Crystal	System	Theory	Remark	Si-F distance at the transition state (a bond that the reaction forms) [Å]	F-H distance at the transition state (a bond that the reaction forms) [Å]	N-H distance at the transition state (a bond that the reaction forms) [Å]	F-H distance at the transition state (a bond that the reaction breaks, shorter of two) [Å]	F-H distance at the transition state (a bond that the reaction breaks, longer of two) [Å]	Si-N distance at the transition state (a bond that the reaction breaks) [Å]
Si3N4 (amorphous, surface NH2: 4.3 nm⁻², surface NH: 4.3 nm⁻²)	etch step (*N)2SiF2 + HF(g) + HF(g) → (*N)SiF3 + *NH + HF(g) (HF breaking the Si-N back bond, with a second HF as the proton's relay; once the site has reacted with 1 HF; the site also has a dative bond to *NH), at the Si that starts bonded to F at 1.64, F at 1.68, N at 1.86, N at 1.96 and N at 1.96 Å, whose 1.86 Å bond breaks, 1.16 nm² cell	r2SCAN+rVV10	one patch of a glass that a learned potential made; one site of one small amorphous model; other bonds change too; the saddle covers only a later part of the step; the surface is metastable, as it has a lower form	2.94	1.03	1.03	1.34	3.63	3.32